At the rev-vdW-DF2 level, the band of the bend of OH bonded to two Hf (the 4th highest in wavenumber of 4 such; one mode per cell) at the reacting site after the step O-H* + MoO2Cl2 → O-MoO2Cl* + HCl on HfO2 (amorphous, surface OH: 6.7 nm⁻²) (computational cell 1.2 nm² in area) (remark: not checked against measurements; one small patch, and a learned potential made the glass; the product may have lower forms) shows an infrared intensity (per cell, field normal to the surface) of 3.6 km/mol.
According to rev-vdW-DF2, H adatom on Si-terminated PtSi(011) (b < a < c setting) with 3.8 CH3 nm⁻² preadsorbed (slab area 1.58 × 10⁻¹⁴ cm² per cell) (remark: this method missed its lab check on clean surfaces) has a formation energy (against H2(g)) of -0.63 eV and a change in adsorption energy from the clean surface (positive if weaker) of 0.01 eV.
According to B3LYP-D4/C-PCM with no outer waters, aqueous [Cr(C2H7O7P2)(H2O)5]²⁺ (octahedral, quartet, ligand bound by 1 phosphoryl O, protonated at alcohol O and phosphoryl O ×3; ligand, in any protonation state: 1-hydroxyethane-1,1-diphosphonate) has a bond length from Cr to the ligand's phosphoryl O of 1.900 Å, a shortest bond length from Cr to water of 1.982 Å and a longest bond length from Cr to water of 2.029 Å.
At the DD-PBE0 on HSE06 geometries level, Cr on Ti's site in rutile TiO2 in P42/mnm (charge 0, spin 1, about C2 symmetry, nucleus: Cr with 6 O at 1.76 to 2.08 Å, part of the defect and with the most spin) (remark: transition-metal guests' couplings missed their lab check; the orbital term is left out, and may be large) shows an isotropic ⁵³Cr hyperfine coupling a of 27.8 MHz and an axial ⁵³Cr hyperfine coupling b (A∥ = a + 2b) of -9.39 MHz.
According to ωB97M-V//r2SCAN+rVV10, the reaction Zr(hfac)3* + F* → Zr vacancy + ZrF(hfac)3(g) at a top Zr atom (originally bonded to 6 F; already out on the surface, 6.4 Å from its lattice site) on fluorine-terminated m-ZrO2(-111) with a F surface density of 18.0 nm⁻² (reconstructed surface, 1.33 nm² cell) (remark: not checked against measurements; crowded by its periodic images; the surface has many rebuilt forms, and lower ones may exist; the surface is metastable, as it has a lower form) has a desorption energy of the etch product of 3.34 eV.
According to DFT (PBEsol), the B_{i} defect in zincblende CdTe in F-43m (ground-state configuration along the migration path) (remark: not checked against measurements) has a lowest principal value of the elastic dipole (positive if it expands the crystal) (charge +3, Fermi level at the valence band top) of 15.2 eV, a middle principal value of the elastic dipole (positive if it expands the crystal) (charge +3, Fermi level at the valence band top) of 15.2 eV and a highest principal value of the elastic dipole (positive if it expands the crystal) (charge +3, Fermi level at the valence band top) of 16.7 eV.
According to rev-vdW-DF2, the surface step Mo(CH2CHCH2)4* + O* → Mo(CH2CHCH2)3* + CH2CH(CH2)O* on an Mo(110) slab carrying 9.1 preadsorbed O atoms per nm² (slab area 1.75 × 10⁻¹⁴ cm² per cell) (remark: this method missed its lab check on clean surfaces' barriers; the barrier may be far too high, as the path may not begin at the reactant's lowest pose; the path's real top is probably higher; only an estimate, as no saddle converged; it binds differently on the clean surface; the clean surface's cell may differ in width; the clean surface's value is doubtful) has an energy of the transition state less that on the clean surface, both relative to the gas of 2.19 eV.
At the r2SCAN meta-GGA level, an O atom (bonded to 4 In; 3.15 Å from the defect) at an O vacancy holding one H (charge -1; as H on metal; the missing O was bonded to 3 In and 1 Zn; nearest metals In at 2.0 Å, Zn at 2.2 Å, In at 2.3 Å, In at 2.3 Å and Ga at 3.0 Å) in a-In–Ga–Zn–O with cation ratio In:Ga:Zn = 3:1:1 (remark: not checked against measurements; a learned potential made the glass; it may ionize in a larger cell; metals trap two of the electrons, and in HSE06 such forms are almost never as stable as charge +1; includes a lasting rearrangement of the glass; without the cell's charged background, about 0.2 eV higher per unit of positive charge; with the core hole its sign may differ) shows an initial-state O 1s binding-energy shift (relative to its element's mean in the defect-free film) of 0.27 eV and an initial-state O 1s binding-energy shift (relative to the same atom without the defect) of -0.02 eV.
At the rev-vdW-DF2 level, the reaction TaCp(NH)(CO)2* → TaCp(CO)2* + NH* on N-terminated ε-TaN(10-11) (remark: this method missed its lab check; the barrier may be far too high, as the path may not begin at the reactant's lowest pose; only an estimate, as no saddle converged) shows an activation barrier from the adsorbed reactant of 0.69 eV.
At the HISS level, a Ge vacancy near the interface of SiO2 on Si0.75Ge0.25(110) strained to Si (2.8 Å into the Si0.75Ge0.25 from interface 1, at a site bonded to 4 Si) (remark: one site in one model; the defect moves or rebonds away from this site; its rebonding leaves an atom further out short of a bond; not converged with the cell's size; the same calculation in HSE06 missed its lab check) shows a transition level above valence band of Si0.75Ge0.25 (-1/-3) of 1.09 eV.
At the harmonic transition-state theory on RPBE//rev-vdW-DF2 level, the reaction CH3CH(CH3)OH* → CH3CH(CH2)OH* + H* on Ru(0001) precovered with 2.9 CH2CHCH2 per nm² (1.02 nm² cell) (remark: may be too fast, as any rise to the separated fragments isn't counted; the reactant is unbound in this method, so this means little) shows a log10 of the forward rate constant in s⁻¹ (200 °C) of 0.3, a log10 of the forward rate constant in s⁻¹ (300 °C) of 2.4 and a log10 of the forward rate constant in s⁻¹ (400 °C) of 3.8.
According to r2SCAN ΔSCF on r2SCAN+rVV10 geometries, a C atom (in C12H28HfO4; bonded to H, O and 2 C; C-O 1.41 Å, C-C 1.52 Å; one of 3 alike) of reacted Hf(OiPr)4 (split into C9H21HfO3 (on O) and C3H7O (on Si)) on amorphous SiO2 with 4.1 OH per nm² (coverage 0.34 per nm²) (remark: its lab check passed, but had no case like this; one small patch, and a learned potential made the glass; the surface is metastable, as it has a lower form; other products may be lower) has a core-level C 1s binding energy (from the vacuum level of the adsorbate-free surface, calibrated to one measured line) of 291.69 eV.
According to r2SCAN meta-GGA, Sb migration by the vacancy mechanism in C in Fd-3m (path: the lowest for long-range travel, on C's site, paired with a vacancy of C, charge -1) (remark: depends on the cell's size) has a migration barrier of 10.07 eV.
At the PBEsol on r2SCAN geometries level, Ir diffusion via vacancies in ZrC in Fm-3m (occupying the C lattice site, associated with a missing C atom) (remark: not checked against measurements) shows a solute-vacancy binding energy (positive if they attract) of 0.41 eV.
According to DFT (PBEsol), Au3Hf in Pmmn (with lattice parameters ordered a < b) (remark: not checked against measurements) has an electron-phonon coupling constant λ of 0.335, a transport electron-phonon coupling constant λ_tr (along a) of 0.337, a transport electron-phonon coupling constant λ_tr (along b) of 0.376, a transport electron-phonon coupling constant λ_tr (along c) of 0.361 and a logarithmic average phonon energy ω_log of 9.52 meV.
According to r2SCAN+rVV10, the reaction Ga(OiPr)* + F* + iPrOH(g) → Ga(OiPr)2* + HF(g) at a top Ga atom (originally bonded to 5 F) on fivefold site on the (01-12) surface of GaF3 (periodic surface cell, 2.01 nm² in area) (remark: not checked against measurements; a state may be metastable) has a reaction energy of the ligand's uptake of 0.39 eV.
At the LAK on r2SCAN geometries level, an O atom (bonded to 4 Zn; 3.30 Å from the defect) at an O vacancy (charge 0; the missing O was bonded to 1 Ga and 3 Zn; nearest metals Zn at 1.7 Å, Zn at 1.7 Å, Zn at 1.9 Å, Ga at 2.1 Å and Ga at 3.3 Å) in a-In–Ga–Zn–O with cation ratio In:Ga:Zn = 1:3:6 (remark: such values missed their lab check; a learned potential made the glass; the sign means little, as η is near 1) shows a quadrupole coupling C_Q of ¹⁷O of -2.37 MHz.
According to binary-encounter-Bethe (BEB) theory on G0W0 levels//ωB97X-D3(BJ), gaseous GeH4 (name: germane) (remark: not checked against measurements) has a total electron-impact ionization cross section at 15 eV of 0.820 Å², a total electron-impact ionization cross section at 20 eV of 2.29 Å², a total electron-impact ionization cross section at 30 eV of 4.17 Å², a total electron-impact ionization cross section at 50 eV of 5.25 Å², a total electron-impact ionization cross section at 70 eV of 5.24 Å² and a total electron-impact ionization cross section at 100 eV of 4.83 Å².
According to PBEsol on rescaled r2SCAN geometries, a free-standing 0.2 nm thick (11-20) film of Cu2Al3 in P-3m1 (1 atomic layer, 300 K, current along [1-100]) (remark: not checked against measurements) has a ballistic conductance per width (Fermi level shifted by -0.2 eV) of 3.06 G₀/nm, a ballistic conductance per width (Fermi level shifted by -0.1 eV) of 2.81 G₀/nm, a ballistic conductance per width (Fermi level shifted by +0.1 eV) of 2.37 G₀/nm and a ballistic conductance per width (Fermi level shifted by +0.2 eV) of 1.94 G₀/nm.
At the DFT-LDA level, cation-deficient wurtzite Zn0.67Mg0.33O with 4.17% of cation sites vacant to compensate Ga on 8.33% of cation sites (stress-free, Zn26Mg16Ga4O48 SQS supercell, one configuration) (remark: not checked against measurements) shows a static permittivity perpendicular to c (at fixed strain) of 7.72 and a static permittivity along c (at fixed strain) of 9.48.
According to HSE06 hybrid DFT, a Ga dangling bond (backed by three As) with added Cl near the interface of Al2O3 on In0.5Ga0.5As(110) (1.1 Å into the In0.5Ga0.5As from interface 1, the upper (110) face of In0.5Ga0.5As against Al2O3) (remark: one site in one model; shallow levels aren't counted; a lower structure may be missing; the passivant also bonds to other atoms) has a stable charge across the gap of In0.5Ga0.5As of 0.00 e.
According to HSE06 ΔSCF on r2SCAN+rVV10 geometries, a surface O atom (bonded to 2 La, and to Si of the adsorbate; accepting an H bond from O; level with the adsorbate-free surface's top heavy atom) beside the adsorbed product of the step O-H* + SiH3(NiPr2) → O-SiH3* + HNiPr2 on hydroxylated hexagonal La2O3(0001) (10.0 OH/nm²) (areal coverage of 0.83 per square nanometer) (remark: its lab check passed, but had no case like this; one of several forms of this termination; the surface is metastable, as it has a lower form; the substrate's O line converged slowly; the product may have lower forms; a little less sure, as it converged slowly) has a core-level O 1s binding-energy shift (relative to the substrate's own line) of 2.13 eV.
At the r2SCAN+rVV10 level, SiHMe3 adsorbed on hydroxylated wurtzite ZnO(0001), with 5.6 bridging OH per nm² (coverage 0.92 per nm², intact) (remark: not checked against measurements; the slab has an unscreened polarization field; at best metastable, as a reacted form is lower in r2SCAN+rVV10) shows an adsorption energy (negative if bound) of -0.57 eV.
According to r2SCAN meta-GGA, an O atom (bonded to 2 In and 1 Ga; 3.84 Å from the defect) at interstitial H (charge -1; as H on metal; nearest metals Ga at 1.5 Å, Ga at 2.6 Å, Ga at 2.9 Å, In at 2.9 Å and Ga at 3.0 Å) in amorphous In-Ga oxide (In:Ga = 1:1) (remark: not checked against measurements; a learned potential made the glass; usually not the lowest form at this charge; includes a lasting rearrangement of the glass; without the cell's charged background, about 0.2 eV higher per unit of positive charge; with the core hole its sign may differ) has an initial-state O 1s binding-energy shift (relative to its element's mean in the defect-free film) of -0.06 eV and an initial-state O 1s binding-energy shift (relative to the same atom without the defect) of -0.06 eV.